DFT results

low-density a-InGaZnO4 (ρ = 4.75 g/cm³), O atom (bonded to 2 Ga and 1 Zn at 1.80 to 1.99 Å), pristine structure from quench run 4 by r2SCAN with semicore states (remark: such values missed their lab check; a learned potential made the glass) -> ¹⁷O C_Q 5.83 MHz